## tetragonal Al2 Cu2 Ir1 Ni1 Ti2 (space group P-4m2)
PET-OMat-S (machine-learned potential) results
volume: 13.7 Å³ per atom